First-principles data

Calculations on an undercoordinated As with two Ga neighbours and one As neighbour near the Al2O3/GaAs(001) interface with an As-terminated GaAs (1.2 Å into the GaAs from interface 1, the upper As-terminated (001) face of GaAs against Al2O3, total charge -1, reaction: As-H + H in a bond of the channel → bare As + H2) with HSE06 hybrid DFT (remark: one path at one site in one model; the bonds that change differ from those named; not checked against measurements) yield an energy of the initial state relative to the neutral dangling bond alone, H2 in the gas and an electron at the conduction edge of GaAs of -1.19 eV and an energy of the final state relative to the neutral dangling bond alone, H2 in the gas and an electron at the conduction edge of GaAs of -1.10 eV.